Computed values

| Crystal | Symmetry | Case | Functional | Remark | Result |
|---|---|---|---|---|---|
| Be3ZnO3Se | Pm | -0.75% uniaxial deformation along [100] | DFT-PBE | - | strain energy 0.010 meV/atom; uniaxial stress (tension positive) -0.271 GPa |
| Mg2Zn3O5 | C2/m | +1.5% shear strain between [010] and [100] | PET-OMAD-S (machine-learned potential) | - | strain energy 0.757 meV/atom; tangential stress 1.700 GPa |
| ordered Sn0.25Ge0.25Si0.5O2 | C2 | (001)-plane biaxial strain: +3%, cell clamped out of plane | DFT-PBEsol | doubtful: it includes the strain energy of another functional's geometry | strain energy 6.917 meV/atom |
| wurtzite mercury(II) telluride | - | (11-20) biaxial strain, ε = +0.75% | Stillinger-Weber (force field) | - | strain energy 0.729 meV/atom; direction-averaged in-plane stress σ_ip (positive for tension) 0.461 GPa |
| ordered Mg0.375Zn0.625O | Pm | (001) biaxial strain, ε = +2% | WC | - | strain energy 2.695 meV/atom; direction-averaged in-plane stress σ_ip (positive for tension) 1.734 GPa |
| GeSi2N4 | Cc | (001) biaxial strain, ε = -0.75% | PET-OMat-S (machine-learned potential) | - | strain energy 1.753 meV/atom; direction-averaged in-plane stress σ_ip (positive for tension) -3.700 GPa |
| InB2N3 | Cmc21 | +0.75% biaxial strain in the (100) plane | DFT-PBEsol | - | strain energy 2.031 meV/atom; direction-averaged in-plane stress σ_ip (positive for tension) 5.221 GPa |
| wurtzite MgS | P63mc | +1.6% biaxial strain in the (0001) plane, other dimensions held | PET-OMat-S (machine-learned potential) | - | strain energy 4.526 meV/atom; direction-averaged in-plane stress σ_ip (positive for tension) 1.918 GPa |
| SiGe | Pmma | +3% biaxial strain in the (010) plane | DFT (LDA) | - | strain energy 21.89 meV/atom; direction-averaged in-plane stress σ_ip (positive for tension) 5.345 GPa |
| ordered Hg0.5Zn0.5S | Cm | (010)-plane biaxial strain: +1.5%, cell clamped out of plane | DFT-PBEsol | - | strain energy 4.375 meV/atom; direction-averaged in-plane stress σ_ip (positive for tension) 2.190 GPa |
| GeSi2O6 | C2 | +3% shear deformation between [010] and [100] | rigid-ion Morse (force field) | - | strain energy 1.369 meV/atom; tangential stress 1.064 GPa |
| HfGe3O8 | Cmmm | (001) biaxial strain, ε = -2.4% | DFT-r2SCAN | - | strain energy 16.36 meV/atom; direction-averaged in-plane stress σ_ip (positive for tension) -10.81 GPa |
| Nb3MoRu5Co3 | Pmm2 | +1% uniaxial deformation along [001] | MACE-MPA-0 (machine-learned potential) | - | strain energy 0.664 meV/atom; uniaxial stress (tension positive) 1.514 GPa |
| GaAl6PAs6 | Imm2 | +4.5% shear deformation between [010] and [100] | GFN1-xTB (tight binding) | - | strain energy 2.687 meV/atom; tangential stress 0.876 GPa |
| TaPt3 | Pmmn | (001) biaxial strain, ε = -3% | PET-OMat-S (machine-learned potential) | - | strain energy 40.20 meV/atom; direction-averaged in-plane stress σ_ip (positive for tension) -14.16 GPa |
| Pt3TeS2Se3 | - | two-dimensional crystal, ε_biax = -1% in plane | DFT (LDA) | - | strain energy 2.848 meV/atom; average in-plane stress σ_2D (+ tensile, − compressive) -1.013 N/m |
| MoSTe | R3m | (0001) biaxial strain, ε = +2.4% | rev-vdW-DF2 | - | strain energy 14.61 meV/atom; direction-averaged in-plane stress σ_ip (positive for tension) 4.376 GPa |
| Cd2PCl | - | sheet, +1.6% uniaxial strain in its plane, at right angles to a shortest lattice vector | PET-MAD-S 1.6+D3(BJ) (machine-learned potential) | - | strain energy 0.878 meV/atom; uniaxial stress (tension positive) 0.484 N/m |
| SrHf5 | P2/m | +0.75% uniaxial strain along [010] | PET-OMAD-S (machine-learned potential) | - | strain energy 0.371 meV/atom; uniaxial stress (tension positive) 0.681 GPa |
| Ag4AlVO6 | F222 | +3% uniaxial deformation along [010] | DFT-PBE | - | strain energy 1.610 meV/atom; uniaxial stress (tension positive) 1.596 GPa |
| InCu3O2 | R-3m | (0001)-plane biaxial strain: +3.6%, cell clamped out of plane | CHGNet 0.3.0 (machine-learned potential) | - | strain energy 13.03 meV/atom; direction-averaged in-plane stress σ_ip (positive for tension) 3.671 GPa |
| LiFe6Ga4 | R-3m | (0001) biaxial strain, ε = -3% | MACE-MPA-0 (machine-learned potential) | - | strain energy 23.07 meV/atom; direction-averaged in-plane stress σ_ip (positive for tension) -10.11 GPa |
| Ge5SiN8 | F-43m | +2% biaxial strain in the (111) plane | DFT-PBE | - | strain energy 13.25 meV/atom; direction-averaged in-plane stress σ_ip (positive for tension) 10.51 GPa |
| cubic potassium hexabromostannate(IV) | - | (001)-plane biaxial strain: +1.6%, cell clamped out of plane | DFT-r2SCAN | - | strain energy 1.324 meV/atom; direction-averaged in-plane stress σ_ip (positive for tension) 0.446 GPa |